Calculated properties

Ca$_{3}$Ag$_{2}$Ga (space group #123), point defect $\mathrm{La_{Ca}}$ (next to 8 Ag), 8.33% La substitution by DFT-LDA (remark: doubtful) -> density of states within about 0.4 eV of the Fermi level 0.650 states/eV per atom
Sr$_{2}$Ir$_{3}$O$_{8}$ (space group #12), point defect $\mathrm{S_{O}}$ (site 3 of 3), substituted fraction x = 1/16 by vdW-DF-cx -> density of states within about 0.4 eV of the Fermi level 0.509 states/eV per atom, net spin moment of the cell 0.006 μB, largest spin moment on one atom 0.002 μB